Simulation summary

InAu3Ge (P2_1/m) by r2SCAN -> worst-axis resistivity scaling figure of merit ρ0 × λ 16.7 ×10⁻¹⁶ Ω m²
NiBi (Cmcm) by r2SCAN -> worst-axis resistivity scaling figure of merit ρ0 × λ 11.7 ×10⁻¹⁶ Ω m²